Calculated properties

Task: estimate the PBEsol + Kubo-Greenwood result for Co randomly substituted for Cu in Cu (Fm-3m, #225) (2.9 defects per 100 lattice sites, initialized ferromagnetically, no phonons, orientationally averaged) (remark: functionals differ widely on it; a cell was relaxed with other moments than it ended with).
Answer: single-spin-channel residual resistivity ρ0 (spin parallel to the initial magnetisation) 3.1 uOhm cm and residual resistivity ρ_↓ of the spin channel antiparallel to the initial magnetic moments 50 uOhm cm